TS3 for H2O2 oxidation of the Cd–Te bond in Cd(OH)(H2O)2–TeH, a CdTe cluster model, in aqueous solution, 3 further explicit waters, etchant at 1 mol/L, multistep oxidation; at this point: Cd-O forms
functional: ωB97M-V/SMD//B3LYP-D4
Cd-Te Wiberg bond order (bond to the leaving group): 0.35
intrinsic atomic orbital charge on the central Cd: 1.45 e
intrinsic atomic orbital charge on the leaving Te: 0.58 e